First-principles data

Compound  Space group  Functional  Result
Nb6O  C2/m  DFT (r2SCAN)  lightness (L*) 80; CIELAB red-green coordinate a* 2; b* coordinate in CIELAB colour space 3; colour coordinate C* (CIELAB) 3
C13H14ClN3O2  P21  r²SCAN with spin–orbit coupling  valence-band spin-splitting energy 0.00 meV; conduction-band spin splitting Δc 1 meV